Calculated properties

GGA-PBEsol predicts that the (11-20) Ga4PAs3 surface [R3m] (8.0 Å slab) has an EA of 3.87 eV. r2SCAN+D3(BJ)-ATM predicts that a sheet of Pt3Se4S2 [R3] (number of layers: 1) (remark: doubtful) has an EA of 4.19 eV. LDA gives a sheet of GeSb2Se4 (remark: doubtful) an EA of 4.92 eV. PBE+D3(BJ) predicts that a sheet of rhombohedral tungsten(IV) sulfide (5-layer) (remark: doubtful) has an EA of 3.91 eV. r²SCAN gives the (11-20) Al3PAs2 surface [P3m1] (5.9 Å slab) an EA of 5.10 eV. r2SCAN+D3(BJ) gives a sheet of SnO [Pmn21] (4 layers) an EA of 3.34 eV. In experiments on SnO (P4/nmm), the electron affinity is 3.8 eV (printed film about 4 nm thick, UPS). GGA-PBE gives neutral V_S (next to 5 Bi and 1 Sb) in a sheet of Bi3SbS3Te3 (cell size N_atoms = 20) (remark: doubtful) an EA of 4.47 eV. HSE06@PBE predicts that a sheet of LaOBiS2 [P4/nmm] (2-layer) has an EA of 4.40 eV.